Simulation summary

gaseous TaCl3 / r2SCAN-D4//PBE0-D3(BJ) (remark: a ground state's spin is unsure) / energy of the triplet relative to the broken-symmetry singlet 2.1 kJ/mol